DFT results

r2SCAN-D4//ωB97X-D3(BJ) gives the gas-phase dissociative ionization e⁻ + SiEt(OMe)3 → SiEt(OMe)2 + OCH3⁺ (rearranged) + 2 e⁻ (remark: not checked against measurements) a thermochemical threshold E$_{th}$(0 K) of 12.32 eV.

B2GP-PLYP-D3(BJ)//ωB97X-D3(BJ) gives the gas-phase dissociative ionization e⁻ + Ir(allyl)(CO) → Ir(CO) + allyl⁺ + 2 e⁻ (remark: not checked against measurements) a thermochemical threshold E$_{th}$(0 K) of 11.11 eV.

r2SCAN-D4//ωB97X-D3(BJ) predicts that the gas-phase dissociative electron attachment e⁻ + Ir(C5Me5)(cod) → Ir(C5Me5)⁻ + cod (cod: 1,5-cyclooctadiene) (remark: not checked against measurements) has a thermochemical threshold E$_{th}$(0 K) of 4.21 eV.

r2SCAN-D4//ωB97X-D3(BJ) predicts that CH⁻ formation from gaseous HCN by electron-induced ion-pair dissociation with loss of N⁺ (parent molecule: hydrogen cyanide) (remark: not checked against measurements) has a thermochemical threshold E$_{th}$(0 K) of 22.81 eV.

r2SCAN-D4//ωB97X-D3(BJ) predicts that the gas-phase dissociative ionization e⁻ + Sb(SH)3 → Sb(SH)2⁺ + SH + 2 e⁻ (remark: not checked against measurements) has a thermochemical threshold E$_{th}$(0 K) of 9.76 eV.

CCSD(T)//ωB97X-D3(BJ) predicts that dissociative attachment of a free electron to an isolated CaS molecule producing Ca and S⁻ (remark: not checked against measurements) has a thermochemical threshold E$_{th}$(0 K) of 1.15 eV.

PBE0-D3(BJ)//ωB97X-D3(BJ) predicts that the dissociative attachment of a free electron to GeH$_2$(SiH$_3$) (gas phase, products GeH(SiH$_3$)⁻ and H) (remark: not checked against measurements) has a thermochemical threshold E$_{th}$(0 K) of 0.90 eV.

PBE0-D3(BJ)//ωB97X-D3(BJ) gives the electron-induced heterolytic cleavage AlCl2(OH) → AlCl(OH)⁺ + Cl⁻ in the gas phase (remark: not checked against measurements) a thermochemical threshold E$_{th}$(0 K) of 9.04 eV.